Calculations on W2Mo2NbCrC6 (Cm) with DFT-HSE06 yield a calculated VBM–CBM gap of 0.00 eV.
With DFT-r2SCAN, we obtain for HgCdSeTe (No. 25) (Pmm2 site ordering, fraction of unlike pairs = 67%) a volume per atom of 32.3 Å³/atom.